Simulation summary

Formula  Space group  Theory  Remark  Lowest optical phonon at the zone centre (negative if imaginary) [cm⁻¹]
W2PtNi  Pmmm  EAM (force field)  -  33.72
t-Te  -  LAK  doubtful: it relaxed to a cell whose proportions differ from the given one's by over 8%  69.12